Task: estimate the PET-OMAD-S (machine-learned potential) result for monoclinic tantalum niobium nitride (TaNb2N3) (Cm) (under biaxial strain of -2.4% in the (001) plane).
Answer: cell volume per atom 10.3 Å³ per atom